amorphous In-Ga mixed oxide with a molar In-to-Ga ratio of 1:5, Ga atom (bonded to 5 O; to 4 O without the defect; 2.69 Å from the defect) at interstitial H (charge -1; as a hydroxyl; nearest metals Ga at 2.3 Å, Ga at 2.5 Å, Ga at 2.6 Å, Ga at 2.7 Å and Ga at 2.7 Å)
functional: HSE06 on r²SCAN geometries
remark: such values missed their lab check; a learned potential made the glass; metals trap two of the electrons, and in HSE06 such forms are almost never as stable as charge +1; includes a lasting rearrangement of the glass
C_Q (e²qQ/h) of ⁷¹Ga: -24.5 MHz

amorphous In-Ga-Zn-O (In:Ga:Zn = 1:4:1), Ga atom (bonded to 4 O; 3.98 Å from the defect) at interstitial H (charge +1; as a hydroxyl; nearest metals Zn at 2.5 Å, Ga at 2.5 Å, Ga at 2.6 Å, Zn at 2.6 Å and Ga at 2.7 Å)
functional: r2SCAN
remark: such values missed their lab check; a learned potential made the glass
C_Q (e²qQ/h) of ⁷¹Ga: 12.3 MHz
electric field gradient asymmetry parameter: 0.77

amorphous Ga-Zn mixed oxide with a molar Ga-to-Zn ratio of 2:1, Ga atom (bonded to 4 O; 2.75 Å from the defect) at interstitial H (charge -1; as a hydroxyl; nearest metals Ga at 2.4 Å, Zn at 2.5 Å, Ga at 2.7 Å, Zn at 2.8 Å and Ga at 2.9 Å)
functional: HSE06 on r²SCAN geometries
remark: such values missed their lab check; a learned potential made the glass; metals trap two of the electrons; includes a lasting rearrangement of the glass
C_Q (e²qQ/h) of ⁷¹Ga: 17.8 MHz